Within PBEsol ΔSCF on r²SCAN+rVV10 geometries, a C atom (in C6H18HfN3; bonded to 3 H and N; one of 6 alike) of the adsorbed product of the step Hf(NMe2)4 → Hf(NMe2)3* + NMe2* on bare hexagonal La2O3(0001) (coverage 0.83 per nm²) (remark: not checked against measurements; the product may have lower forms; a little less sure, as it converged slowly) is found to have a C 1s CLS referenced to C bonded to 3 H and N in free Hf(NMe2)4, average of 8 like atoms of -1.31 eV.
Interstitial lithium next to a carbon-on-oxygen substitution in beta-Ga2O3 (defect charge 0, S = 1/2, O position (4 × Ga, d_avg = 2.01 Å), ~C1 point symmetry) was studied in PBEsol on HSE06 geometries (remark: this charge is never the stable one), where its integrated spin density summed over all C sites equals 0.62 electrons, its integrated spin density summed over all Ga sites equals 0.11 electrons, its integrated spin density summed over all Li sites equals 0.00 electrons and its integrated spin density summed over all O sites equals 0.27 electrons.
Within rev-vdW-DF2 on r²SCAN+rVV10 geometries, the reaction Si-O + H2S → Si-SH + H-O of one molecule with one Si-O bond in amorphous SiO2 with one OH group to six Si (modelled as Si36O75H6) (at one 1.61 Å bond picked as typical, with the attacked Si bonded to 4 O, and the leaving O to 2 Si at an angle of 150° to the bond) (remark: the same calculation in r2SCAN+rVV10 missed its lab check on reaction energies; the glass is a bond-switching model) is found to have an overall reaction energy from the free gas molecule and guest-free glass to the product (negative if downhill) of 1.57 eV.
The recoil ejection of HfF from the surface of initially clean amorphous HfO2 in which O is replaced by 2 F, 2.5 per square nanometre (kick along the outward surface normal applied to HfF as a unit, 2 Hf-O and 2 Hf-F surface bonds, Hf 1.83 Å beneath the topmost atom, 1.19 nm² supercell, T = 0 K) was studied in r²SCAN (remark: a learned potential made the glass), where its mean partial charge from Bader analysis on the oxygen attached to it before momentum transfer equals -1.27 e.
Within HSE06 on r²SCAN geometries, an O atom (bonded to 3 In; to 3 In and 1 Zn without the defect; 3.10 Å from the defect) at interstitial H (charge +1; as a hydroxyl; nearest metals Zn at 2.3 Å, In at 2.5 Å, In at 2.5 Å, In at 2.7 Å and In at 2.8 Å) in amorphous indium zinc oxide with an atomic In:Zn ratio of 1:3 (remark: such values missed their lab check; a learned potential made the glass) is found to have a NQCC C_Q for ¹⁷O of 5.23 MHz.
Sulfur hopping between interstitial positions in MgO (path: the lowest for long-range travel, charge 0) was studied in HSE (remark: a rival form or path lies close; not checked against measurements), where its minimum eigenvalue of ΔP_ij = P_ij(saddle) − ⟨P_ij(ground state)⟩, averaged over orientations, P being the elastic dipole tensor (positive for expansion) equals -9.8 eV, its intermediate principal value of the saddle-point elastic dipole tensor relative to the orientation-averaged ground state (positive = expansive) equals -3.5 eV and its largest principal value of the saddle-point elastic dipole tensor relative to the orientationally averaged ground-state dipole tensor (positive for lattice expansion) equals 12.5 eV.
Within optB86b-vdW on r²SCAN geometries, an iron-on-aluminum substitution in hexagonal AlV2C in P63/mmc, No. 194 (remark: not checked against measurements) is found to have a defect formation energy of dissolved Fe, chemical potentials fixed by bulk Fe and bulk Al of 1.12 eV.
The reaction N-H* + MgCp2 → N-Mg(C5H5)* + CpH (first ligand exchange) on TiN(111) terminated by a full NH layer at the next N lattice sites (surface supercell of 0.93 nm²) was studied in transition-state theory on rev-vdW-DF2//r²SCAN+rVV10 (remark: r2SCAN+rVV10 missed its lab check on barriers), where its log k (base 10, s⁻¹) relative to an intermediate as the starting state, T = 100 °C equals 5.8, its log k (base 10, s⁻¹) relative to an intermediate as the starting state, T = 200 °C equals 7.2, its log k (base 10, s⁻¹) relative to an intermediate as the starting state, T = 300 °C equals 8.2 and its log k (base 10, s⁻¹) relative to an intermediate as the starting state, T = 400 °C equals 8.8.
Within harmonic transition-state theory on r²SCAN+rVV10//rev-vdW-DF2, the reaction Ir(cyclo[CH2CH2CHCHCH2CHCHCH])(Cp)* → Ir(Cp)* + cyclo[CH2CH2CHCHCH2CHCHCH]* on Ir(100) (remark: the same calculation in rev-vdW-DF2 missed its lab check on barriers; a much lower path may exist; an earlier saddle may be higher) is found to have a log10 of the backward rate constant in site⁻¹ s⁻¹ at 300 °C and unit coverages of -8.4.
Within PBE0-D3(BJ)//ωB97X-D3(BJ), the gas-phase dissociative electron attachment e⁻ + SbCl3(PMe3) → SbCl2(PMe3)⁻ + Cl (remark: not checked against measurements) is found to have a thermochemical reaction threshold ΔE(0 K) of 1.42 eV.
a free-standing (110) film of 8 cation layers cut from rutile (P42/mnm) GeO2 (bare) was studied in one-shot HSE06 on r²SCAN+rVV10 orbitals and geometries (remark: this method missed its lab check; the k-mesh can miss a band edge), where its ionization energy from the bulk VBM averaged over both surfaces equals 9.37 eV.
cubic CdTe in F-43m, No. 216 ((111) biaxial tension, equal in-plane strains, zero out-of-plane normal stress) was studied in r²SCAN (remark: past the first instability in r2SCAN), where its interatomic distance of the most elongated Cd-Te neighbor pair at 16% applied biaxial strain equals 3.164 Å, its interatomic distance of the most elongated Cd-Te neighbor pair at 18% applied biaxial strain equals 3.214 Å, its interatomic distance of the most elongated Cd-Te neighbor pair at 20% applied biaxial strain equals 3.264 Å, its interatomic distance of the most elongated Cd-Te neighbor pair at 22% applied biaxial strain equals 3.314 Å, its interatomic distance of the most elongated Cd-Te neighbor pair at 24% applied biaxial strain equals 3.365 Å and its interatomic distance of the most elongated Cd-Te neighbor pair at 26% applied biaxial strain equals 3.416 Å.